Calculated properties

crystal & system & functional & remark & result \\
\hline
amorphous In-Ga-Zn oxide (In:Ga:Zn = 4:1:1) & In atom (with a share of the trapped electrons; neighbours O at 2.09, 2.18, 2.19 and 2.43 Å; nearest metal Zn at 2.64 Å; 1.78 Å from the defect) at an O vacancy holding one H (charge -1; as H on metal; the missing O was bonded to 2 In, 1 Ga and 1 Zn; nearest metals Zn at 1.8 Å, In at 1.8 Å, Zn at 2.5 Å, In at 2.7 Å and In at 3.5 Å) & r²SCAN & a learned potential made the glass; it may ionize in a larger cell; metals trap two of the electrons, and in HSE06 such forms are almost never as stable as charge +1 & gain of s electrons in the atom's sphere (relative to the same atom without the defect) 0.10 \\
clean TiN(100) surface & reaction RuO4 → RuO4* (between the inhibitors) at a full inhibitor layer of acetylacetone (enol) (bound by Hacac → C5H7O2* + ½ H2; 3.4 per nm²), supercell area 1.78 nm², p$_{gas}$ = 10 Pa & transition-state theory on r2SCAN+rVV10 & not checked against measurements; each molecule is taken to wait as the bound ion; from a constrained structure, not a true saddle; its electronic state is in doubt; other bonds change too; the adsorbed precursor is ionized, so this holds only at about one per cell; the top may be a constrained point on the way into the layer; with estimated vibrations & log10 of the net rate per site in s⁻¹, ignoring competing reactions (150 °C) 2.4; log10 of the net rate per site in s⁻¹, ignoring competing reactions (250 °C) 4.0; log10 of the net rate per site in s⁻¹, ignoring competing reactions (350 °C) 4.2 \\